DFT results

Task: estimate the r2SCAN meta-GGA result for a dilute Cr impurity in Nb4BaO6 in No. 123 (remark: it replaces Nb; with a chemical potential of -0.21 eV for the replaced atom).
Answer: enthalpy of solution from the pure element 0.77 eV

Q: What does r2SCAN+rVV10 with HSE06 band edges give for an I_Se center in BiAgP2Se6 in No. 148 (Wyckoff site 18f, x = 0.0, y = 0.37, z = 0.63) (remark: further charges may be stable)?
A: The E(+1/−1) - E_VBM is 1.07 eV and the E_CBM - E(+1/−1) is 0.98 eV.

Q: What does r2SCAN meta-GGA give for a (101) slab of Ruddlesden-Popper Zn2K3F7 (outermost layer a half-occupied layer of K, subsurface F, K and F)?
A: The K surface-atom displacement along the outward normal, referenced to the slab center is -0.16 Å.

Task: estimate the r2SCAN+rVV10 result for Bi5O7F in No. 2.
Answer: calculated monolayer bandgap E_g 3.26 eV, calculated monolayer direct band gap 3.37 eV and calculated monolayer bandgap with SOC 3.04 eV